DFT results

At the r2SCAN meta-GGA level, P substituting for S in Cd4HgSTe4 (R3m) (1 in 4) shows a substitutional energy of 1.99 eV.
According to DFT-LDA, Si substituting for Sb in InAlPSb (Pmc21) (1 in 8) (remark: doubtful: it includes the strain energy of another functional's geometry) has a substitutional energy of 0.65 eV.
According to DFT-LDA, Hg_Al in Al2BaGe2La (P-3m1, trigonal) (1 in 8) (remark: doubtful: it includes the strain energy of another functional's geometry) has a substitutional energy of -0.05 eV.
According to r2SCAN meta-GGA, Hg substituting for Al in SrRhAl4Si2 (P4/mmm) (1 in 16) has a substitutional energy of 1.13 eV.
At the DFT (PBEsol) level, Hf_Sb in famatinite-type Cu3SbSe4 (1 in 4) shows a substitutional energy of -2.35 eV.
According to MS1, Sn_Nb in KLaNaNbO5 (P4/nmm, tetragonal) (1 in 4) (remark: doubtful: it includes the strain energy of another functional's geometry) has a substitutional energy of 7.10 eV.
According to SevenNet-0 (machine-learned potential), Cl_O in K2SO3 (potassium sulfite) (P-3m1, trigonal) (1 in 18) has a substitutional energy of 1.43 eV.
At the DFT (PBEsol) level, Ta_Al (4-fold site) in brownmillerite dicalcium aluminate (1 in 8) shows a substitutional energy of 3.68 eV.